DFT results

ordered Ge₀.₇₅Si₀.₂₅ (P4̄m2, No. 115) by r2SCANh → magnetic moment 0.00 μ_B/atom
B₂BaIrRe (I4̄m2, No. 119) by r2SCAN meta-GGA → magnetic moment 0.00 μ_B/atom